First-principles data

NaMgCoH4 [No. 107]; DFT-r2SCAN; density 2.84 g/cm³; energy above competing phases 83 meV/atom; cohesive energy 2.61 eV/atom
RbRuO2F2 [P4/mmm]; r²SCAN+rVV10; density 4.79 g/cm³; cohesive energy 4.45 eV/atom; states at Fermi level 0.36 per eV per atom
Na2ZnS2 [No. 72]; DFT-PBE; density 2.70 g/cm³; energy above competing phases 7 meV/atom; cohesive energy 2.87 eV/atom
BaThAt6 [No. 148]; DFT-r2SCAN; density 6.29 g/cm³; energy above competing phases 35 meV/atom
K2Cd2O3 [No. 14]; DFT-PBE; density 4.38 g/cm³; energy above competing phases -9 meV/atom; cohesive energy 2.92 eV/atom
CaTeO4 [Pbcn]; DFT-r2SCAN; density 4.63 g/cm³; energy above competing phases -49 meV/atom; cohesive energy 4.58 eV/atom
CoPd2Cl6 [P-31m]; r²SCAN+U; density 3.92 g/cm³; energy above competing phases 53 meV/atom
β-manganese dioxide [No. 136]; r²SCAN+U+rVV10; density 5.25 g/cm³ [experimental value: density = 5.026 g/cm³ (pyrolusite, specific gravity)]
α-samarium metaborate; PBE0; density 4.66 g/cm³; energy above competing phases 27 meV/atom
Sc3Mn2Ge3 [No. 63]; DFT-PBE; density 5.46 g/cm³; energy above competing phases 25 meV/atom; cohesive energy 4.52 eV/atom; states at Fermi level 0.78 per eV per atom
Mn3Cr2S6 [No. 164]; DFT-r2SCAN; density 3.89 g/cm³; energy above competing phases 100 meV/atom; cohesive energy 4.14 eV/atom
SrRh4P12 [No. 204]; DFT-PBE; density 5.37 g/cm³; cohesive energy 4.55 eV/atom; states at Fermi level 0.44 per eV per atom
Tl3Hf2Br9 [No. 176]; rev-vdW-DF2; density 6.37 g/cm³; energy above competing phases 59 meV/atom
NaSmO2 [No. 141]; DFT-r2SCAN; density 5.81 g/cm³; energy above competing phases -108 meV/atom
CsPdBr3 [No. 221]; r²SCAN+rVV10; density 5.55 g/cm³; energy above competing phases -25 meV/atom; cohesive energy 3.05 eV/atom; states at Fermi level 0.24 per eV per atom
Ga2GeTe [No. 122]; DFT-PBE; density 5.09 g/cm³; energy above competing phases -10 meV/atom; cohesive energy 3.04 eV/atom; states at Fermi level 0.00 per eV per atom
CuCdF4 [No. 140]; DFT-PBE; density 5.41 g/cm³; energy above competing phases -2 meV/atom; cohesive energy 3.33 eV/atom
V2TcSi [No. 40]; DFT-r2SCAN; density 7.35 g/cm³; energy above competing phases -25 meV/atom; cohesive energy 5.72 eV/atom; states at Fermi level 0.53 per eV per atom
Sr4C2Cl5 [No. 71]; r²SCAN+rVV10; density 3.23 g/cm³; energy above competing phases 55 meV/atom; cohesive energy 4.73 eV/atom; states at Fermi level 0.17 per eV per atom
Cs7Fe2F11 [No. 139]; r²SCAN+U; density 4.79 g/cm³; energy above competing phases 22 meV/atom
NbCoGe [No. 62]; DFT-r2SCAN; density 8.89 g/cm³; cohesive energy 5.43 eV/atom; states at Fermi level 0.321 per eV per atom
Ag2MnO4Cl [No. 129]; r²SCAN+rVV10; density 5.06 g/cm³; energy above competing phases 83 meV/atom; cohesive energy 3.73 eV/atom
Rb2BaSn6 [No. 162]; DFT-r2SCAN; density 5.02 g/cm³; cohesive energy 2.93 eV/atom; states at Fermi level 0.505 per eV per atom
CsNa2TaSe4 [No. 121]; r²SCAN+rVV10; density 4.33 g/cm³; energy above competing phases 26 meV/atom; cohesive energy 3.99 eV/atom
Y2PdSb2 [P63mc]; r²SCAN+rVV10; density 6.95 g/cm³; energy above competing phases 42 meV/atom; cohesive energy 5.01 eV/atom; states at Fermi level 0.09 per eV per atom
RbNa2PtAu [No. 107]; DFT-r2SCAN; density 6.25 g/cm³; energy above competing phases 120 meV/atom; cohesive energy 2.57 eV/atom; states at Fermi level 0.04 per eV per atom
Fe2Cr2O3F6 [No. 167]; r²SCAN+U; density 4.00 g/cm³
copper sulphate [No. 11]; DFT-r2SCAN; density 3.93 g/cm³; energy above competing phases 9 meV/atom; cohesive energy 4.25 eV/atom [experimental value: CuSO4 (Pnma): cohesive energy = 2385.2 kJ/mol (298 K); CuSO4 (chalcocyanite, Pnma): density = 3.89 g/cm³ (calculated from the cell, X-ray cell)]
Ta6Zn17 [No. 123], no spin; DFT-r2SCAN; density 10.47 g/cm³; cohesive energy 3.18 eV/atom; states at Fermi level 0.307 per eV per atom
La2Os2Be2I [No. 139]; r²SCAN+rVV10; density 8.42 g/cm³; cohesive energy 5.56 eV/atom; states at Fermi level 0.34 per eV per atom
GdRuPH [No. 129]; DFT-r2SCAN; density 8.24 g/cm³; energy above competing phases -54 meV/atom; cohesive energy 5.05 eV/atom; states at Fermi level 0.36 per eV per atom
HeAlF3 [No. 227]; r²SCAN+rVV10; density 2.58 g/cm³; energy above competing phases 42 meV/atom; cohesive energy 4.37 eV/atom